DFT results

Ir3Pt (#166) | r2SCAN | reflectivity at 450 nm: 75 % | reflectivity at 550 nm: 75 % | reflectivity at 633 nm: 77 % | reflectivity at 650 nm: 77 %
SeOF2 (#29) | r2SCAN+rVV10 | effective electron mass in the c direction: 0.61 m0 | m_e* along a: 1.1 m0 | b-axis electron effective mass: 6.1 m0
WCl4 (#2) | r2SCAN+U+rVV10 | C11: 30.0 GPa | C12: 12.0 GPa | C13: 11.1 GPa | C22: 45.2 GPa | C23: 11.7 GPa | C33: 27.7 GPa
Cs2BaSn2Se4 (C2/m) | r2SCAN+rVV10 | V/N: 35.7 Å^3/atom
Sr2Ca2Sb2S (#139) | r2SCAN+SOC | r2SCAN+SOC band gap: 1.04 eV
RbK2AsO4 (#121) | r2SCAN shifted to the HSE06 gap | n_o(589 nm): 1.60 | n_c(589 nm): 1.59
BaSrCdBiAs (#36) | r2SCAN+rVV10 | n-type DOS effective mass: 0.12 m0 | electron effective density of states (Nc) at 300 K: 1e+18 cm^-3 | E_CB2 − E_CB1: 0.79 eV | effective mass of holes: 0.36 m0 | m_dh*: 0.54 m0 | N_V (300 K): 9.9e+18 cm^-3
Y3FeO6 (Cmc21) | HSE06 | computed direct band gap: 4.52 eV
BiCuGe2O6 (C2/c) | r2SCAN shifted to the HSE06 gap+SOC | refractive index n at 31° from [100] (λ = 589 nm): 2.08 | b-axis refractive index at 589 nm: 2.21 | index of refraction at 589 nm for light polarized 10° from the c-axis: 2.28
C5H8Cl8N6O4P6 (#2) | r2SCAN+rVV10 | computed band gap: 4.52 eV
Zr4CoAl (#124) | r2SCAN | Drude plasma energy ħΩ_p: 2.15 eV | √⟨v_F²⟩: 1.84 ×10⁵ m/s | ρλ: 22.0 ×10⁻¹⁶ Ω m² | min. plasma freq.: 2.03 eV | maximum plasma frequency: 2.36 eV | resistivity–mean free path product along the best axis: 18.9 ×10⁻¹⁶ Ω m²
MnPt9Cu2 (#123) | r2SCAN | formation enthalpy: -0.26 eV/atom
π-Mg3FeAl9Si5 | r2SCAN | magnesium electric field gradient (V_zz): -0.25 ×10²¹ V/m² | η of the EFG at Mg: 0.70 | magnitude of C_Q(Mg): 1.20 MHz | highest NQR transition frequency for Mg: 0.334 MHz | iron electric field gradient (V_zz): 0.71 ×10²¹ V/m² | η of the EFG at Fe: 0.00
FrNa2PS4 (I-42m) | r2SCAN+rVV10 | phosphorus electric field gradient (V_zz): 0.067 ×10²¹ V/m² | η of the EFG at P: 0.00 | sulfur electric field gradient (V_zz): 19.4 ×10²¹ V/m² | η of the EFG at S: 0.09 | magnitude of C_Q(S): 32.5 MHz | highest NQR transition frequency for S: 16.3 MHz
C12H9ClN2O (#2) | r2SCAN+rVV10 | ⟨q_Bader⟩(C): 0.25 e | ⟨q_Bader⟩(H): 0.13 e | ⟨q_Bader⟩(O): -1.23 e | ⟨q_Bader⟩(N): -1.32 e | ⟨q_Bader⟩(Cl): -0.28 e
Mg2Pd8Ga (#12) | r2SCAN | ⟨q_Bader⟩(Mg): 1.60 e | ⟨q_Bader⟩(Pd): -0.48 e | ⟨q_Bader⟩(Ga): 0.67 e
Ca2Mg2Pd15 (#166) | r2SCAN | Pd 4d orbital occupancy per atom: 9.4 | normalized first moment of the occupied Pd 4d projected density of states about E_F: -2.57 eV
Y6Zn2Bi (Immm) | r2SCAN | V/N: 28.1 Å^3/atom
hexagonal NbB2 | r2SCAN | average Bader volume of Nb: 11.4 Å3 | average Bader volume of B: 8.2 Å3
La2AuGa (#11) | r2SCAN | average Bader volume of La: 25.3 Å3 | average Bader volume of Au: 32.2 Å3 | average Bader volume of Ga: 29.8 Å3
Lu2MgFeO6 (#2) | r2SCAN+U shifted to the HSE06 gap | index of refraction at 589 nm along a principal axis tilted 57° from b: 2.14 | index of refraction at 589 nm along a principal axis tilted 33° from b: 2.48 | refractive index n at 29° from [100] (λ = 589 nm): 2.57
Sc5Pd2 (Cccm) | r2SCAN | interband ε_2 at 0.5 eV: 42 | interband ε_2 at 0.75 eV: 31 | interband ε_2 at 1 eV: 29 | interband ε_2 at 1.25 eV: 31 | interband ε_2 at 1.5 eV: 32 | interband ε_2 at 2 eV: 17
Ra2CaOsO6 (Fm-3m) | r2SCAN | 400–700 nm absorption cross section per volume of a sphere in water in the small-particle limit: 4.8 μm²/μm³ | 700–1350 nm absorption cross section per volume of a sphere in water in the small-particle limit: 4.2 μm²/μm³
Sr3SbAs2 (#189) | r2SCAN+rVV10 | G: 23.6 GPa | Young's modulus (Y): 59.3 GPa | transverse contraction ratio: 0.26 | ρ: 4.51 g/cc | bulk modulus: 40.8 GPa | elastic anisotropy (universal index): 0.08
Ca2HfTaN4 (#10) | r2SCAN | N(E_F): 0.19 per eV per atom
Na2PuZr2Te6 (#12) | r2SCAN+rVV10 | average Bader volume of Na: 9.9 Å3 | average Bader volume of Pu: 22.9 Å3 | average Bader volume of Zr: 15.6 Å3 | average Bader volume of Te: 45.2 Å3
Na2SiH6 (#225) | r2SCAN | average Bader volume of Na: 8.9 Å3 | average Bader volume of Si: 4.3 Å3 | average Bader volume of H: 11.0 Å3
Na4CuAgP2 (#12) | r2SCAN | ΔE_hull: 0.0 meV/atom | atomization energy per atom: 2.68 eV/atom | ρ: 3.31 g/cc
Mg5Au6Ge (#65) | r2SCAN | V/N: 17.6 Å^3/atom
Mg2Al3VS8 (R-3m) | r2SCAN | pressure derivative of the band gap: -12.9 meV/GPa | computed hydrostatic deformation potential of the gap (dE_g/dlnV): 1.12 eV | computed slope of the minimum direct gap vs. ln(V/V_0): 1.10 eV | volume scaling exponent of the magnetic moment: 0.21 | bulk modulus: 86.8 GPa
LaPd5Ge2 (#71) | r2SCAN | 400–700 nm absorption cross section per volume of a sphere in water in the small-particle limit: 19 μm²/μm³ | 700–1350 nm absorption cross section per volume of a sphere in water in the small-particle limit: 5.1 μm²/μm³
Au2PdSn (F-43m) | r2SCAN | ⟨q_Bader⟩(Au): -0.30 e | ⟨q_Bader⟩(Pd): -0.20 e | ⟨q_Bader⟩(Sn): 0.80 e